Computed values

Formula; Symmetry; Case; Functional; Remark; Result
Ba2LaTaO6; C2/m; -; WC; -; volume 16 Å³ per atom
Li3TbBi2; P-3m1, no. 164; (10-10) facet, 8.0 Å slab; PBEsol; -; magnetic moment 1.0 μB per atom
MnS2 (manganese disulfide); P-3m1, no. 164; two-dimensional crystal, layer count 2; rVV10; -; "density of states within about 0.2 eV of the Fermi level 0.296 states/eV per atom; spin polarisation near the Fermi level -14.99 %; largest spin moment on one atom 2.855 μB; magnetocrystalline anisotropy (positive for an easy axis) -0.011 meV/atom; magnetocrystalline anisotropy per area of the film (positive for an easy axis) -0.110 mJ/m²; orbital moment of the most magnetic element 0.001 μB"
HgPo (mercury polonide); P3_121, no. 152; Cd_Hg defect, x_Cd = 16.7%; HSE06; -; "theoretical widest gap near the Fermi level 0.711 eV; theoretical gap between filled and empty levels 0.711 eV"
B5As3Sb2; C2, no. 5; -; r2SCAN; -; "theoretical widest gap near the Fermi level 1.159 eV; theoretical gap between filled and empty levels 1.159 eV"
V6IrAl; Pm-3; neutral H interstitial, 32-atom cell, from the pure elements; LAK; doubtful: it includes the strain energy of another functional's geometry; formation energy 0.1 eV
HfTa2NbN4; P3m1, no. 156; -; mBEEF; doubtful: it includes the strain energy of another functional's geometry; formation energy -1.3 eV per atom
Ta8Rh; I4/mmm; -; PET-OMat-S (machine-learned potential); without LO-TO splitting; highest zone-center phonon 162 cm⁻¹
La2CuZn4Al3; P-4m2, no. 115; neutral V_Zn defect (site 2 of 3), 30 atoms/cell; PBEsol; -; density of states within about 0.4 eV of the Fermi level 0.549 states/eV per atom
SrPtPdO6; P312, no. 149; (11-20) facet, 7.8 Å slab; r²SCAN+rVV10; -; surface energy 1.5 J/m²
Au5AgZn4; P4/mmm, no. 123; In_Zn defect (8-fold site), 1 of 16 replaced; vdW-DF2; doubtful: it includes the strain energy of another functional's geometry; substitution energy 0.5 eV
Ca2IrZn6; P-3m1, no. 164; (0001) facet, 17.9 Å slab; r2SCAN; -; "mean distance to the nearest neighbour 2.681 Å; distance between the film's outermost nuclei 16.06 Å; shortest distance between two atoms 2.537 Å"
ZrSHBr; R3m, no. 160; two-dimensional crystal, layer count 4; r²SCAN+D3(BJ)-ATM; doubtful; ionization energy 7.0 eV
TiV3; Cmcm, no. 63; (001) facet, 8.4 Å slab; PET-OMAD-S (machine-learned potential); -; surface energy 2.1 J/m²
SrAg2S2; P-3m1, no. 164; Pb_Sr defect, 1 of 9 replaced; PET-MAD-S 1.6 (machine-learned potential); -; substitution energy 3.7 eV
Cs2PbBrI3; Immm, no. 71; (100) facet, 8.8 Å slab; MS0; doubtful: it includes the strain energy of another functional's geometry; surface energy 0.1 J/m²